DFT results

Within r2SCAN+rVV10, a surface Si atom (bonded to 3 O, and to N of the adsorbate; 0.5 Å below the adsorbate-free surface's top heavy atom) beside the adsorbed product of the step Hf(NEtMe)4 → Hf(NEtMe)3* + NEtMe* on siloxane-bridged α-quartz SiO<sub>2</sub>(0001), bare (adsorption density 0.70 nm⁻²) (remark: the product may have lower forms) is found to have a length of the shortest silicon–oxygen bond of 1.60 Å, a length of the longest silicon–oxygen bond of 1.63 Å and a Si–N bond length to the adsorbate of 1.84 Å.